First-principles data

1. LiCuBe$_4$ (P6$_3$mc, hexagonal): DFT (r2SCAN) bulk modulus B 103 GPa
2. TaOs$_3$ (Pm$\bar{3}$m, cubic): DFT (r2SCAN) formation energy per atom -0.1 eV/atom